{"compound": "polar orthorhombic HfO₂", "space_group": "Pca2₁", "system": "Sr_Hf defect", "method": "hybrid DFT (HSE06)", "ZPL (e⁻ capture at q = -1) [eV]": 5.02, "reorganisation energy λ for electron capture by a centre of charge -1 [eV]": 1.55, "average phonon energy ⟨ħω⟩ for electron trapping at a defect of charge -1 [meV]": 68, "S (Huang–Rhys, lower bound) for e⁻ capture at q = -1": 23.0, "classical electron capture barrier for charge state -1 [eV]": 1.93, "emission maximum assuming radiative electron capture by a center of charge -1 [eV]": 3.46}